{"formula": "cubic SrCaFePbO6", "sg": "F-43m, no. 216", "xc": "r2SCAN meta-GGA", "total magnetic moment per atom [Bohr magnetons per atom]": 0.4}